Calculated properties

Crystal; Symmetry; Case; Functional; Remark; Result
MoVS4; P-6m2, No. 187; Al_V, 1 of 4 replaced; r2SCAN+D3(BJ); -; "lattice constant a 3.194 Å; lattice constant c 12.06 Å; mean distance from the doped site to its 6 nearest neighbours 2.395 Å; change in volume per atom 0.660 %"
(100) ordered PbS0.8Te0.2 surface; C2/m, No. 12; 12.4 Å thick film; DFT-PBE; -; ionization potential 4.6 eV
InAlO3; R3c, No. 161; -; SevenNet-0 (machine-learned potential); -; volume 11 Å³ per atom
Ti2WMoAl12; I4/mmm; neutral Al vacancy (next to 8 Al and 4 Ti), 32-atom cell, from the pure elements; PET-OMAD-S (machine-learned potential); -; formation energy 1.8 eV
Hf4Zr2CN5; Cm, No. 8; -; PET-OMat-S (machine-learned potential); -; "shear modulus (Hill average) 143.7 GPa; Young's modulus (Hill average) 360.1 GPa; highest zone-centre vibration of the computed cell 603.8 cm⁻¹; energy of mixing from Hf2ZrN3 and Hf2ZrC3 in the C2/m structure -26.57 meV/atom; Poisson's ratio (Hill average) 0.253; longitudinal speed of sound in a polycrystal 6.198 km/s"
RhCu2Ni; Pmm2, No. 25; -; PET-OMat-S (machine-learned potential); -; volume 12 Å³ per atom
(010) MnFe2 surface; Cmmm, No. 65; 6.0 Å thick film; DFT-PBE; doubtful; surface energy 2.5 J/m²
Ge2Si; P3m1, No. 156; As_Si (site 3 of 4), 1 of 12 replaced; DFT-PBEsol; -; "lattice constant a 3.978 Å; lattice constant c 19.39 Å; mean distance from the doped site to its 4 nearest neighbours 2.508 Å; change in volume per atom 1.022 %"